Calculated properties

CoScSi (Pnma, No. 62) | r2SCAN | magnetic moment: 0.0 μ_B/atom
CdHg₂Se₃ (Imm2, No. 44) | r2SCAN+rVV10 | magnetic moment: 0.0 μ_B/atom
Bi₂Pt₃S₂ (I2₁3, No. 199) | r2SCAN+rVV10 | magnetic moment: 0.0 μ_B/atom
C₂CoN₂S₂ (C2/m, No. 12) | r2SCAN | magnetic moment: 0.0 μ_B/atom